MoTiSiC3 (P3m1) by DFT (r2SCAN) -> formation energy per atom 0.02 eV/atom
Ca2LaRuO6 (C2/m, No. 12) by SevenNet-0 (machine-learned potential) -> formation energy per atom -2.39 eV/atom
Ga7As6Sb (R3m, No. 160) by DFT-PBEsol -> formation energy per atom -0.27 eV/atom
potassium hexafluorobromate (R-3m, No. 166) by DFT-PBEsol -> formation energy per atom -1.58 eV/atom
SnMo3S2Se6 (P3m1) by vdW-DF-cx (remark: doubtful: it includes the strain energy of another functional's geometry) -> formation energy per atom -0.55 eV/atom
HfNbSnS6 (R3, No. 146) by DFT (LDA) (remark: doubtful: it includes the strain energy of another functional's geometry) -> formation energy per atom -1.03 eV/atom
carbon diselenide (Pa-3, No. 205) by DFT (LDA) -> formation energy per atom 0.88 eV/atom
ordered CoGe0.5Si0.5 (Pmma, No. 51) by DFT-PBEsol -> formation energy per atom -0.28 eV/atom
TlCuTiTe3 (P21/m) by DFT-PBEsol -> formation energy per atom -0.45 eV/atom
PtIn2 (I4/mcm, No. 140) by hybrid DFT (HSE06) -> formation energy per atom -0.53 eV/atom
Rb2SnClBr5 (I4mm, No. 107) by hybrid DFT (HSE06) -> formation energy per atom -1.41 eV/atom
CsGdTe2 (P6_3/mmc, No. 194) by hybrid DFT (HSE06) (remark: doubtful: it includes the strain energy of another functional's geometry) -> formation energy per atom -1.58 eV/atom
Ti4MoPt3 (P4/mmm, No. 123) by PET-OMat-S (machine-learned potential) -> formation energy per atom -0.72 eV/atom
ScMn2 (Fd-3m, No. 227) by MACE-MPA-0 (machine-learned potential) -> formation energy per atom -0.19 eV/atom
W4Fe (I4/m, No. 87) by MACE-MPA-0 (machine-learned potential) -> formation energy per atom 0.12 eV/atom
AuNiSn (P-62m, No. 189) by DFT (r2SCAN) -> formation energy per atom 0.09 eV/atom
Zr2IrRu3 (R-3m, No. 166) by RPA@r2SCAN -> formation energy per atom -0.45 eV/atom
Mg3BeN2O (P4/mmm, No. 123) by DFT-PBEsol -> formation energy per atom -1.36 eV/atom
V3MnGa2C2 (P-3m1, No. 164), P-3m1 order with 17% unlike pairs by DFT (r2SCAN) -> formation energy per atom -0.51 eV/atom
In4AuSb5 (R-3m, No. 166) by r2SCAN+rVV10+SOC (remark: doubtful: it includes the strain energy of another functional's geometry) -> formation energy per atom -0.06 eV/atom
YTi2Ir2 (I4/mmm) by DFT (r2SCAN) -> formation energy per atom -0.92 eV/atom
Fe7Ge (I4/mmm, No. 139) by PET-OMat-S (machine-learned potential) -> formation energy per atom -0.05 eV/atom
NbAu4 (I4/m, No. 87) by RPA@r2SCAN -> formation energy per atom -0.02 eV/atom
HfTi2SiO8 (Immm, No. 71) by DFT (r2SCAN) -> formation energy per atom -3.31 eV/atom
CuFe2Si (Fm-3m, No. 225) by DFT-PBEsol -> formation energy per atom -0.18 eV/atom
In2Al5P3Sb4 (R3m) by DFT (r2SCAN) -> formation energy per atom -0.32 eV/atom
Ca2MoO5 (I4mm, No. 107) by AM05 -> formation energy per atom -2.51 eV/atom
Ta2MoRe (Fm-3m, No. 225) by DFT-PBEsol -> formation energy per atom -0.33 eV/atom
Sr2IrPt (R3m, No. 160) by DFT (LDA) (remark: doubtful: it includes the strain energy of another functional's geometry) -> formation energy per atom -0.36 eV/atom
Cu7Ag (Fm-3m, No. 225) by PET-OMat-S (machine-learned potential) -> formation energy per atom 0.06 eV/atom
Ti4AlC2Te (P-6m2) by PET-OMAD-S (machine-learned potential) -> formation energy per atom -0.75 eV/atom
TiNi3 (Pmmn, No. 59) by DFT (LDA) -> formation energy per atom -0.48 eV/atom; vs observed: TiNi3 (P63/mmc): formation enthalpy = -140.3 kJ/mol